First-principles data

## WMo [Cmmm], (010) surface, 18.0 Å film
optB88-vdW results
mean density of states in a window of roughly ±0.2 eV centred on EF: 0.682 states/eV per atom

## CaPbTe2 [P4/mmm], neutral Te vacancy (next to 4 Ca and 2 Pb), 32-atom cell
HSE06 results
remark: doubtful: the step to a band edge, which was taken from another method's bands, may not hold here
calculated energy gap between occupied and unoccupied states: 0.187 eV

## rhombohedral SbI3
GLLB-SC results
calculated VBM–CBM gap: 3.11 eV
measured: band gap 2.3 eV

## Cu3Au-type Pt3Ti
r2SCAN+SOC results
mean density of states in a window of roughly ±0.2 eV centred on EF: 0.351 states/eV per atom
mean Fermi speed: 2.671 10⁵ m/s

## Ti2Pt2GeSi [R3m], B substituting for Si, 1 in 4
SevenNet-l3i5 (machine-learned potential) results
substitutional energy: 2.41 eV

## triclinic cadmium magnesium zinc oxide (CdMgZnO3) [P1]
PBEsol results
me*: 0.19 m_e

## tetragonal potassium lithium zinc sulfide (KLiZnS2) [I-4m2], (100)-oriented surface, 7.8 Å thick layer
PBEsol results
average distance from each atom to its closest neighbor: 2.476 Å
height difference between the highest and lowest nuclei in the film: 9.328 Å
minimum distance between any two atoms: 2.260 Å

## WGeSi [I4mm], (110) surface, 11.5 Å film
rSCAN results
remark: doubtful: it includes the strain energy of another functional's geometry
γ_surf: 2.12 J/m²